Simulation summary

Crystal; Symmetry; Functional; Result
Sb4In2SeS7Cl2; P1; GGA-PBEsol; S–neighbour distance averaged over the 3 closest atoms 2.618 angstrom
monoclinic W4Te5S3; Cm, no. 8; r2SCAN+rVV10; "S–neighbour distance averaged over the 3 closest atoms 2.416 angstrom; Te–neighbour distance averaged over the 3 closest atoms 2.721 angstrom"
monoclinic In2Sb2Te5S; Cm, no. 8; r2SCAN+D3(BJ); "S–neighbour distance averaged over the 3 closest atoms 2.613 angstrom; Te–neighbour distance averaged over the 3 closest atoms 2.997 angstrom"
monoclinic IrCuS3; C2/m, no. 12; r²SCAN; S–neighbour distance averaged over the 3 closest atoms 2.313 angstrom
monoclinic Mo3VTeSSe6; Pm, no. 6; r2SCAN+D3(BJ); "S–neighbour distance averaged over the 3 closest atoms 2.406 angstrom; Te–neighbour distance averaged over the 3 closest atoms 2.709 angstrom"
monoclinic Nb2WS6; C2/m, no. 12; r2SCAN+D3(BJ); S–neighbour distance averaged over the 3 closest atoms 2.463 angstrom
triclinic Rb4Cd4O2SeS3; P1, no. 1; HSE; S–neighbour distance averaged over the 3 closest atoms 2.612 angstrom
In4TeS3; Pm; GGA-PBEsol; "S–neighbour distance averaged over the 3 closest atoms 2.570 angstrom; Te–neighbour distance averaged over the 3 closest atoms 2.863 angstrom"